At the r²SCAN+U+rVV10 level, Fr3Fe2Cl8 (C2/m, #12) shows a nearest-neighbour Fe–Cl distance of 2.25 angstrom and a nearest-neighbour Fr–Cl distance of 3.48 angstrom.
At the DFT (r2SCAN) level, KMgHBr2 (P4/mmm, #123) shows a cell volume per atom of 23.3 Å³/atom.
At the DFT (r2SCAN) level, MoMnCo21B6 (F-43m, #216) shows a net magnetic moment μ of 1.04 μ_B/atom.
At the r²SCAN+U level, TiV2O6 (Cm, #8) shows a Pugh's ductility index (B/G) of 1.90, a P-wave velocity VP of 7.86 km/s, a vt of 4.37 km/s, an average acoustic velocity of 4.87 km/s, a Debye temperature (ΘD) of 653 K and a lower limit of lattice thermal conductivity of 1.9 W/m-K.
At the DFT (r2SCAN) level, MgTiCo2 (Fm-3m, #225) shows a bare conduction-electron plasma energy Ep of 3.19 eV, a lowest plasmon excitation energy of 15.20 eV, a solar absorptance of an opaque sample of 44 %, a daylight transmission at 10 nm thickness of 19 % and a mean interband ε″ (800–2500 nm) of 33.
At the DFT (r2SCAN) level, Ta3Mo5 (P2/m, #10) shows a Ta 5d PDOS per atom integrated over occupied states of 3.9, an occupied Ta 5d band centre relative to EF of -2.32 eV, a Mo 4d PDOS per atom integrated over occupied states of 5.2 and an occupied Mo 4d band centre relative to EF of -2.35 eV.
According to r²SCAN+rVV10 shifted to the HSE06 gap, C19H14O3 (P-1, #2) has an absorption threshold for vertical transitions at α = 1 μm⁻¹ of 3.32 eV, a calculated blueshift of the absorption onset from the bandgap of 0.13 eV, an absorption threshold for vertical transitions at α = 10 μm⁻¹ of 3.51 eV, an α_dir(589 nm) of 0.00 per μm and a limiting efficiency of a 0.5-micrometre-thick solar cell based on the direct absorption spectrum of 2.0 %.
At the DFT (r2SCAN) level, Ca2PdNbO6 (P21/m, #11) shows a CBM effective mass of 1.40 m₀.
At the DFT (r2SCAN) level, Mo3S4 (P-1) shows an elastic stiffness constant C24 of -16.2 GPa, an elastic stiffness constant C25 of -2.4 GPa, an elastic stiffness constant C26 of -2.6 GPa, an elastic stiffness constant C34 of 29.0 GPa, an elastic stiffness constant C35 of 1.7 GPa and an elastic stiffness constant C36 of 1.7 GPa.
At the r²SCAN+rVV10 level, TiTaSe (P4/nmm) shows a shear modulus G of 48.6 GPa, a Young's modulus of elasticity of 119 GPa, a Poisson ratio of 0.23, a D_calc of 9.21 g/cm³, a bulk modulus of 57.7 GPa and a universal anisotropy factor AU of 2.5.
At the DFT (r2SCAN) level, SrZnGa (P-6m2, #187) shows a cell volume per atom of 24.9 Å³/atom.
At the r²SCAN+rVV10 level, CaCoB (P4/nmm) shows an interband ε2 at 0.5 eV of 57, an interband ε2 at 0.75 eV of 40, an interband ε2 at 1 eV of 32, an interband ε2 at 1.25 eV of 16, an interband ε2 at 1.5 eV of 12 and an interband ε2 at 2 eV of 9.7.
At the DFT (r2SCAN) level, NbSb (P213, #198) shows a nearest-neighbour Nb–Sb distance of 2.77 angstrom.
At the DFT (r2SCAN) level, Nb2Co7 (Fmmm, #69) shows an average Nb Bader charge of 1.20 e and an average Co Bader charge of -0.34 e.
According to r²SCAN + spin-orbit coupling, Ba2LaGaTe5 (P-1, #2) has a valence-band spin-splitting energy of 0.00 meV, a linear spin-splitting coefficient for holes of 0.00 eV Å, a spin-splitting energy ΔE (CB) of 0.00 meV and a conduction band spin splitting parameter αc of 0.00 eV Å.
According to r²SCAN+rVV10, Cs4Mg3Cl10 (I4/mmm) has an average Cs Bader charge of 0.86 e, an average Mg Bader charge of 1.75 e and an average Cl Bader charge of -0.87 e.